Computed values

We ran DFT (r2SCAN) on Zn₄Sb₂IBr [#82] (on the lattice of Zn4As2IBr) and found that its frequency of the lowest Γ-point optical mode (negative values denote imaginary frequencies) is 26.74 1/cm, its ⟨ε_∞⟩ is 7.870 and its n_∞ (orientational average) is 2.805. When LaPdZnGe₂ [#119] is calculated with SevenNet-l3i5 (machine-learned potential), the frequency of the lowest Γ-point optical mode (negative values denote imaginary frequencies) is -33.88 1/cm. When CsK3AuCl3 [Pm-3m] (+1.5% biaxial strain in the (111) plane) is calculated with DFT (r2SCAN), the frequency of the lowest Γ-point optical mode (negative values denote imaginary frequencies) is 21.47 1/cm, the ⟨ε_∞⟩ is 2.563, the n_∞ (orientational average) is 1.601 and the signed birefringence (n_ε − n_ω) is -0.003. When MgCd₂S₂Se [#119] is calculated with DFT (r2SCAN), the frequency of the lowest Γ-point optical mode (negative values denote imaginary frequencies) is 45.55 1/cm, the direction-averaged lattice contribution to the thermal conductivity at room temperature is 7.118 W/(m K), the lattice thermal conductivity κ_⊥ (normal to c) at room temperature is 7.988 W/(m K) and the κ_l,avg (300 K, no isotope scattering) is 7.299 W/(m K). When Sb₄AlNAs₄ [#82] (+0.5% uniaxial strain along [110]) is calculated with DFT (r2SCAN), the frequency of the lowest Γ-point optical mode (negative values denote imaginary frequencies) is 58.38 1/cm. When Al₃P₂As [#31] is calculated with PET-OMAD-S (machine-learned potential), the frequency of the lowest Γ-point optical mode (negative values denote imaginary frequencies) is 74.63 1/cm, the direction-averaged lattice contribution to the thermal conductivity at room temperature is 31.13 W/(m K) and the κ_l,avg (300 K, no isotope scattering) is 31.13 W/(m K). We ran DFT (PBEsol) on Ba₄ZnIn [#123] and found that its frequency of the lowest Γ-point optical mode (negative values denote imaginary frequencies) is 23.89 1/cm, its basal-plane ρ_e-ph at room temperature is 38.65 uOhm cm, its phonon-limited resistivity along the c axis at room temperature is 144.2 uOhm cm, its dimensionless electron–phonon coupling λ_el-ph is 0.327 and its mean free path of electrons at room temperature is 5.483 nm. We ran DFT (r2SCAN) on Ga2Se2Te [I41md] (+1.5% biaxial strain in the (100) plane) and found that its frequency of the lowest Γ-point optical mode (negative values denote imaginary frequencies) is 42.78 1/cm, its ⟨ε_∞⟩ is 6.124 and its n_∞ (orientational average) is 2.475. We ran DFT (PBEsol) on Ti₃Cu [#225] and found that its frequency of the lowest Γ-point optical mode (negative values denote imaginary frequencies) is 179.8 1/cm. When Zn₃Ag [#65] is calculated with PET-OMat-S (machine-learned potential), the frequency of the lowest Γ-point optical mode (negative values denote imaginary frequencies) is 47.34 1/cm. When TiPt₂In [#225] is calculated with DFT (LDA), the frequency of the lowest Γ-point optical mode (negative values denote imaginary frequencies) is 36.31 1/cm. We ran MACE-MPA-0 (machine-learned potential) on CoGa2S4 [I-4] and found that its frequency of the lowest Γ-point optical mode (negative values denote imaginary frequencies) is 113.0 1/cm.